Simulation summary

Cu2ZnTiSe4 in I-4, tetragonal | r2SCAN+rVV10 | ΔHf: -0.7 eV per atom
WReNi2 in Pmmn, orthorhombic | r2SCAN meta-GGA | cell volume per atom: 13 Å³/atom
Li2SeO4·H2O in P2_1, monoclinic | G0W0 with the Bethe-Salpeter equation (from r2SCAN) | computed optical gap E_opt from G_0W_0 plus the Bethe-Salpeter equation: 6.10 eV | G0W0-BSE energy of the first direct exciton: 6.15 eV | computed exciton binding energy included in the optical gap: 2.20 eV
Ca2Yb2Sb2O in I4/mmm | r2SCAN+rVV10 | ΔHf: -1.8 eV per atom
AgInTe2 in I-42d | r2SCAN+rVV10 | ΔHf: -0.3 eV per atom [observed: formation enthalpy = -123 kJ/mol, or -0.3187 eV/atom]
Li2Mg5B4N8 in C2, monoclinic | r2SCAN meta-GGA | computed minimum direct band gap: 3.03 eV
LuMgV2O6 in Pc, monoclinic | r2SCAN+U | ΔHf: -3.0 eV per atom
KLiCd2Bi2 in Amm2 | r2SCAN meta-GGA | D_calc: 6.16 g/cm3 | E_compound − E_competing phases: 53 meV atom⁻¹ | cohesive energy Ec: 1.86 eV per atom | D(EF): 0.038 per eV per atom
TiWC2 in P6_3/mmc, hexagonal, compare: mixture | DFT (PBEsol) | Eg (PBEsol): 0.00 eV
ScReC2 in R3m, rhombohedral | r2SCAN meta-GGA | D_calc: 9.74 g/cm3 | E_compound − E_competing phases: 60 meV atom⁻¹ | cohesive energy Ec: 7.09 eV per atom | D(EF): 0.05 per eV per atom
Ac2TeI2 in R-3m, rhombohedral | r2SCAN+rVV10 | D_calc: 6.64 g/cm3 | cohesive energy Ec: 4.29 eV per atom | D(EF): 0.411 per eV per atom
TaW7H in Pmm2 | r2SCAN meta-GGA | ΔHf: 0.0 eV per atom
K2PtBr4 in P4/mmm, tetragonal | rev-vdW-DF2 | magnetization M: 0.0 μB per atom
Sr2Gd3Mg4 in I4/mmm | DFT (PBE) | ΔHf: -0.1 eV per atom
scheelite-type BaWO4 in I41/a | r2SCAN meta-GGA | D_calc: 6.33 g/cm3 | E_compound − E_competing phases: -88 meV atom⁻¹ | cohesive energy Ec: 6.42 eV per atom [observed: density = 6.4 g/cm³ (tetragonal)]
Fe2CoAs3 in Cmc21 | r2SCAN meta-GGA | D_calc: 7.71 g/cm3 | E_compound − E_competing phases: 95 meV atom⁻¹ | cohesive energy Ec: 3.88 eV per atom | D(EF): 0.58 per eV per atom